Computed values

Task: estimate the DFT-r2SCAN result for Bi at the fcc Au Σ5 (310)[001] symmetric tilt GB (solute swapped for an Au atom 1.4 Å from the plane of the boundary, one per 0.54 nm² of boundary area) (remark: this method missed its lab check).
Answer: segregation energy from a substitutional site in bulk Au (negative if bound) -0.91 eV